{"compound": "m-LaNbO4", "system": "small electron polaron", "method": "r2SCAN", "trapping energy [eV]": 0.70, "level below conduction band [eV]": 1.70, "distortion energy [eV]": 1.00, "hopping barrier [eV]": 0.23}
{"compound": "Cu6NbVTe8", "space_group": "P-42m", "system": "small electron polaron", "method": "r²SCAN+rVV10", "remark": "no self-trapped carrier was found", "trapping energy [eV]": 0.00}